DFT results

Compound	Space group	System	Functional	Remark	Result
K2LaReN4	I-4, no. 82	(100) surface plane, 12.1 Å thick	r2SCAN+SOC	doubtful: it includes the strain energy of another functional's geometry	surface energy σ 0.28 J/m2
Ir7Co	Fm-3m, no. 225	Rh on the Co site, sublattice concentration 1/4	DFT (PBEsol)	doubtful	ΔE_sub -0.33 eV
RhCo3	P63/mmc	-	DFT (PBEsol)	-	formation energy 0.03 eV per atom
Ta4Nb3W	P4/mmm	neutral W vacancy, 32-atom cell	OFR2	-	density of states within about 0.4 eV of the Fermi energy 1.267 states/eV per atom
Zn3GeSb4	I-42m	neutral Zn interstitial, 32-atom cell, from the pure elements	SCAN+rVV10	doubtful: it includes the strain energy of another functional's geometry	defect formation energy -0.22 eV
CaCoF4	I41/a	(001) surface, 10.9 Å film	DFT (PBEsol)	-	surface energy σ 0.51 J/m2
RuSbP	Pmn21, no. 31	neutral Sb vacancy, calculated in a cell of 24 atoms	BEEF-vdW	-	calculated occupied-unoccupied gap 0.000 eV
VIrCoAl	F-43m	(110) surface, 4.2 Å film	DFT (PBEsol)	-	surface energy σ 2.29 J/m2